According to r2SCAN, H_O in a-InGaSnZnO (In:Ga:Sn:Zn = 2:1:1:2) (defect charge 0, Ga–H bond of 1.58 Å, H to nearest O 2.83 Å) (remark: a learned potential made the glass) has a net atomic charge of H from Bader analysis of -0.44 e.